Calculated properties

Calculations on intermetallic ZrCuGa₂ [P4/mmm, tetragonal] with DFT-r2SCAN yield a bulk modulus of 122 GPa.

With DFT-r2SCAN, we obtain for intermetallic Ta₃Nb₂Ru [C2/m, monoclinic] a bulk modulus of 215 GPa.

Calculations on Ni₈GaAs₂ (nickel gallium arsenide) [Immm, orthorhombic] with r2SCAN+rVV10 yield a bulk modulus of 198 GPa.

With r2SCAN+U, we obtain for HfMo₂O₈ (hafnium molybdate) [P3̄1c, trigonal] a bulk modulus of 22 GPa.